We ran r2SCAN+rVV10 on t-Hf₀.₅Zr₀.₅O₂ (space group P42/nmc) with uncompensated vacancies on 3.12% of the O sublattice (clamped to the polar phase's (111) plane at 0% biaxial strain, in its own lowest orientation, one quasi-random Hf16Zr16O62 cell) and found that its mean Z* of Hf is 5.40 e, its mean Z* of Zr is 5.13 e and its mean Z* of O is -2.72 e. We ran DD-r2SCAN on the point defect Auᵢ in m-hafnium dioxide (net spin 1 μB at charge 0 and 0 μB at charge -1) (remark: one charge is never the lowest (negative U); such values missed their lab check) and found that its E(q = 0, Req of q = -1) − E(q = 0, Req of q = 0) is 1.64 eV and its E(q = -1, Req of q = 0) − E(q = -1, Req of q = -1) is 1.26 eV. When a Zn atom (bonded to 5 O; 3.94 Å from the defect) at interstitial H (charge -1; as a hydroxyl; nearest metals Ga at 2.3 Å, Zn at 2.4 Å, Zn at 2.5 Å, Ga at 2.6 Å and In at 2.8 Å) in amorphous 1:1:2 indium-gallium-zinc oxide is calculated with r2SCAN meta-GGA (remark: such values missed their lab check; a learned potential made the glass; metals trap two of the electrons, and in HSE06 such forms are almost never as stable as charge +1; includes a lasting rearrangement of the glass), the zinc-67 quadrupolar coupling C_Q is 17.8 MHz and the asymmetry parameter of the nuclear quadrupole interaction is 0.64. When the gas-phase dissociation InMe2(NEt2)⁺ → InMe(NEt2) + CH3⁺ is calculated with ωB97M-V//ωB97X-D3(BJ) (remark: not checked against measurements), the E_diss at 0 K is 5.75 eV. We ran r2SCAN+rVV10//rev-vdW-DF2 on Mo(NH₃)Cl₃* decomposition to Mo(NH₃)Cl₂* + Cl* over Mo/N-terminated β-Mo₂N(001) (remark: this method puts whole depositions too far uphill) and found that its energy of reaction with all species adsorbed separately is -0.23 eV. When an isolated neutral Se–W atom pair (lowest electronic state found, classical scattering by the repulsive part of the potential, by centre-of-mass energy) is calculated with scalar-relativistic LDA (remark: not checked against measurements), the momentum-transport cross section for collisions at 100 eV is 4.72 Å², the momentum-transport cross section for collisions at 300 eV is 3.04 Å², the momentum-transport cross section for collisions at 1000 eV is 1.72 Å² and the momentum-transport cross section for collisions at 3000 eV is 0.965 Å². We ran r2SCAN meta-GGA on hydrogen interstitial (H_i) in a-In-Ga-Zn-O with In:Ga:Zn = 4:1:1 (charge +1, as a hydroxyl whose O is bonded to In at 2.12 Å, In at 2.20 Å, with the next O 1.7 Å from H) (remark: a learned potential made the glass; this method's wavenumbers just missed their lab check) and found that its harmonic wavenumber of the O–H stretching mode is 3211 cm^-1, its O–H distance is 0.989 angstrom and its net Bader charge of H is 0.62 e. We ran RPBE//rev-vdW-DF2 on surface decomposition of CH₃F* to CH₃* + F* on the Si termination of TaSi₂(101̄2) and found that its barrier height from the adsorbed reactant to the transition state is 0.85 eV and its apparent activation energy relative to the gas-phase reactant is 0.91 eV. We ran optB86b-vdW on a bilayer of WSSe (S-W-Se from the bottom) on MoSSe (Se-Mo-S from the bottom) in AbA CaC stacking (sites lettered from the bottom, anions in capitals, strained to a common lattice) (remark: not checked against measurements; sensitive to the choice of valence shells) and found that its stacking energy relative to AbA BcB is -1.18 meV per unit cell and its perpendicular distance between facing atomic planes of neighbouring layers is 3.009 angstrom. We ran r2SCAN + spin-orbit coupling + Boltzmann transport with a constant mean free path on Li₂CuSn₂ (I4₁/amd) (r2SCAN structure) (remark: the same calculation in r2SCAN missed its lab check) and found that its ordinary Hall effect (OHE) coefficient in a weak a-axis magnetic field at 295 K (negative for electrons) is 6.35 ×10⁻¹⁰ m³/C, its normal Hall coefficient at 295 K in a weak magnetic field parallel to c (negative for n-type conduction) is 2.11 ×10⁻¹⁰ m³/C and its low-field ordinary Hall constant at 295 K, averaged over field directions (positive if hole-like) is 4.94 ×10⁻¹⁰ m³/C. When an isolated neutral Br–W atom pair (lowest electronic state found, the interaction energy over the bare nuclei's repulsion) is calculated with scalar-relativistic r2SCAN (remark: not checked against measurements), the screening function φ(0.8 Å) is 0.0114, the screening function φ(0.9 Å) is 0.00792 and the screening function φ(1 Å) is 0.00556. We ran ωB97M-V/SMD//B3LYP-D4 on the third transition state in the aqueous cleavage of the Si-Si bond of SiH2(OH)-Si(OH)3 (a cluster model of silicon) by HF (3 further explicit waters, etchant at 1 mol/L, associative path; at this point: 3 H transfers) and found that its IAO net charge q(Si) of the central atom is 1.42 e and its IAO partial charge of the leaving silicon atom is 1.09 e. When an isolated neutral As–Kr atom pair (lowest electronic state found, relative to the separate atoms) is calculated with scalar-relativistic PBE0 (remark: not checked against measurements), the interatomic potential at 0.7 Å is 600.8 eV, the interatomic potential at 0.8 Å is 357.2 eV, the interatomic potential at 0.9 Å is 225.8 eV, the interatomic potential at 1 Å is 148.9 eV, the interatomic potential at 1.1 Å is 100.4 eV and the interatomic potential at 1.2 Å is 68.15 eV. When Si surface vacancy on C49 HfSi₂(021) (Si-terminated) (ideal cut) is calculated with r2SCAN meta-GGA (remark: this method missed its lab check on pure metals' adatoms; another, rearranged cut of this plane is lower; this ideal face wouldn't be stable in equilibrium), the Em∥, migration barrier in the [100] direction is 1.02 eV, the Q∥ (E_f + Em) for diffusion parallel to [100], stoichiometric crystal at 300 °C is 1.56 eV, the migration energy barrier Em along [100] with respect to the path's lowest metastable configuration is 0.76 eV, the migration energy perpendicular to [100] is 1.77 eV and the total activation energy of diffusion (E_form + E_mig), direction perpendicular to [100], stoichiometric crystal at 300 °C is 2.31 eV. We ran scalar-relativistic PBE0 on an isolated neutral Na–Cr atom pair (lowest electronic state found, relative to the separate atoms) (remark: not checked against measurements) and found that its interatomic potential at 1 Å is 57.00 eV, its interatomic potential at 1.1 Å is 37.35 eV, its interatomic potential at 1.2 Å is 24.64 eV, its interatomic potential at 1.3 Å is 16.21 eV, its interatomic potential at 1.4 Å is 10.85 eV and its interatomic potential at 1.5 Å is 7.393 eV. We ran rev-vdW-DF2 on an ordered monolayer of the carboxylic acid C3H6O2 (R-COOH → RCOO* + H*, R = ethyl, H* on a surface anion) on TiO₂ (anatase, (101) surface, no adsorbates) (remark: not checked against measurements; a small difference, which magnifies errors; at one density or more, protons moved, so the layer isn't quite the equation's product) and found that its ΔE_rxn per additional molecule for a coverage change from 3.45 to 5.17 nm⁻² (exothermic if negative) is -1.2 eV. When the gas-phase dissociative ionization e⁻ + HfCp(OH)3 → Hf(OH)3⁺ + Cp + 2 e⁻ is calculated with PBE0-D3(BJ)//ωB97X-D3(BJ) (remark: not checked against measurements), the thermochemical threshold at 0 K is 10.44 eV. We ran optB88-vdW//rev-vdW-DF2 on Ru(CH2CHCHCH2)(PhEt) adsorbed on Ru(10-15) (PhEt: ethylbenzene) (remark: the same calculation in rev-vdW-DF2 missed its lab check on binding energies) and found that its Gibbs adsorption energy within the harmonic approximation at 200 °C and 10 Pa is -3.21 eV, its Gibbs adsorption energy within the harmonic approximation at 300 °C and 10 Pa is -2.94 eV and its Gibbs adsorption energy within the harmonic approximation at 400 °C and 10 Pa is -2.67 eV. When atomic H adsorbed on α-cristobalite SiO2(101) with 4.9 NH2 per nm² (coverage 0.61 per nm²) is calculated with r2SCAN+rVV10 (remark: the surface is metastable, as it has a lower form), the Bader charge on the adsorbate (net, positive for electron loss) is 0.17 e, the VL shift upon adsorption is 1.33 eV and the unsigned net spin moment of the adsorbate by Hirshfeld population analysis is 0.18 Bohr magnetons. When the process LaCl₃(C₂H₄)(g) + e⁻ → LaCl₂(C₂H₄)(g) + Cl⁺(g) + 2e⁻ is calculated with PBE0-D3(BJ)//ωB97X-D3(BJ) (remark: not checked against measurements), the thermochemical threshold at 0 K is 17.56 eV. When the gas-phase bond fission of SnOF yielding SnF + O is calculated with PBE0-D3(BJ)//ωB97X-D3(BJ) (remark: not checked against measurements), the D_0 is 3.40 eV. We ran r2SCAN+rVV10 on a top Li atom (originally bonded to 5 F) carrying 1 Me2amd (the surface has 1 F fewer; Me2amd = N,N'-dimethylacetamidinate) on LiF(100) (1.18 nm² cell) and found that its Bader partial charge on the lithium atom is 0.91 e, its total ligand charge from Bader analysis is -0.89 e, its outward relaxation of the Li atom is 0.28 angstrom, its d_min(Li–surface) is 1.92 angstrom and its number of bonds still linking the Li atom to the surface is 4. When the aqueous oxidation of the Si-H bond of Si(OSiH3)3-H (a cluster model of silicon's native oxide) by HOCl (3 further explicit waters, etchant at 1 mol/L, multistep oxidation) is calculated with PBE0-D3(BJ)/SMD//B3LYP-D4 (remark: this method missed its lab check), the ΔG(separated reactants → reactant complex) at 25 °C is 37.9 kJ mol⁻¹, the relative Gibbs energy of the intermediate adduct (25 °C, separated reactants taken as zero) is 73.5 kJ mol⁻¹, the Gibbs energy of the second transition state relative to the separated reactants (H-O forms, Si-H breaks and O-Cl breaks, 25 °C) is 101.5 kJ/mol and the ΔG of the product complex vs. separated reactants (25 °C) is -360.7 kJ mol⁻¹. When an isolated neutral Al–In atom pair (lowest electronic state found, classical scattering by the repulsive part of the potential, by centre-of-mass energy) is calculated with scalar-relativistic CCSD(T) (remark: not checked against measurements), the momentum-transport cross section for collisions at 100 eV is 3.78 Å², the momentum-transport cross section for collisions at 300 eV is 2.31 Å², the momentum-transport cross section for collisions at 1000 eV is 1.15 Å² and the momentum-transport cross section for collisions at 3000 eV is 0.550 Å². We ran RPBE on rescaled r2SCAN geometries on vanadium disilicide (P6₂22) (remark: not checked against measurements) and found that its bulk ballistic G/A along [21̄1̄0] (T = 300 K) is 0.417 ×10¹⁵ S/m². When an adlayer of atomic I on Al-terminated γ-TiAl(110) (1.37 nm² cell) is calculated with optB88-vdW//rev-vdW-DF2 (remark: not checked against measurements; the surface itself rearranges), the average formation energy per adsorbed species at 4.4 per square nanometre, relative to I2 in the gas phase is -1.52 eV, the average formation energy per adsorbed species at 5.1 per square nanometre, relative to I2 in the gas phase is -1.51 eV, the average formation energy per adsorbed species at 6.6 per square nanometre, relative to I2 in the gas phase is -1.54 eV and the average formation energy per adsorbed species at 7.3 per square nanometre, relative to I2 in the gas phase is -1.47 eV. We ran r2SCAN meta-GGA on H at the Ru(0001)/Ta-terminated WC-type TaN(0001) coincidence interface (one solute atom per 1.01 nm², matched at 16:13 surface cells, rotated by 13.9°, TaN strained by 2.2% and 2.2%) (remark: this method missed its lab check; an idealized interface, with no sites tried inside the TaN; the host has moments that may be an artifact; the conductor would break within itself first) and found that its Rice-Wang strengthening energy per solute atom (positive = strengthening, negative = embrittling), solute remaining on the Ru surface is -0.41 eV and its Δ(2γ_int), solute on the Ru fracture surface is -0.06 J m⁻². When *CH₃C(CH₂)CH₃ + *O → *CH₃C(CH₂)CH₂ + *OH on Mo(321) is calculated with harmonic transition-state theory on optB88-vdW//rev-vdW-DF2 (remark: the same calculation in rev-vdW-DF2 missed its lab check on barriers), the log10 of the forward rate constant in s⁻¹ at 200 °C, per site at unit coverages is 0.9, the log10 of the forward rate constant in s⁻¹ at 300 °C, per site at unit coverages is 2.9, the log10 of the forward rate constant in s⁻¹ at 400 °C, per site at unit coverages is 4.3 and the log10(k_rev/s⁻¹) at 300 °C, per site at unit coverages is 2.1. When an isolated pair of neutral S and Pb atoms (lowest electronic state found, relative to the separate atoms) is calculated with scalar-relativistic PBE0 (remark: not checked against measurements; lacks spin-orbit coupling, which matters here), the interatomic potential at 1 Å is 154.3 eV, the interatomic potential at 1.1 Å is 100.5 eV, the interatomic potential at 1.2 Å is 66.00 eV, the interatomic potential at 1.3 Å is 42.96 eV, the interatomic potential at 1.4 Å is 27.19 eV and the interatomic potential at 1.5 Å is 16.27 eV. We ran detailed balance with unit sticking on r2SCAN+rVV10//rev-vdW-DF2 on the AlH₂I adsorbate on the Al/Ni-terminated NiAl(110) facet (remark: the same calculation in rev-vdW-DF2 missed its lab check on binding energies) and found that its log10(k_des/s⁻¹) at 200 °C is -8.3, its log10(k_des/s⁻¹) at 300 °C is -3.8 and its log10(k_des/s⁻¹) at 400 °C is -0.8. When the reaction Mo(CO)₆(g) + 2 SiH₂I₂(g) → MoSi₂(s) + 6 CO(g) + 4 HI(g), per Mo(CO)₆ consumed is calculated with ωB97M-V with measured sublimation enthalpies and rev-vdW-DF2's formation energy of the solid (remark: this method missed its lab check), the ΔH_rxn(298 K) is 2.97 eV. When an adlayer of OH on Si-terminated ZrSi2(021) (axes c < a < b) (0.92 nm² cell) is calculated with r2SCAN+rVV10//rev-vdW-DF2 (remark: not checked against measurements; the surface itself rearranges; at best metastable in rev-vdW-DF2; may be far too high, as forms that rebuild the surface were set aside), the mean energy of formation per adsorbate from H₂O(g) and H₂(g) at 17.5 per nm² is -1.10 eV.